SiO2 on (110) silicon, Si atom (bonded to 1 F at 1.59 Å, 2 O at 1.60 to 1.61 Å and 1 Si at 2.32 Å; bonded to the added F; 1.3 Å into the amorphous SiO2 from the interface) at a Si dangling bond (backed by two O and one Si) with added F (charge 0; 1.7 Å into the amorphous SiO2 from the interface) in a stack
functional: HSE06
remark: one small model of the interface
ground-state IAO charge of Si: 1.56 e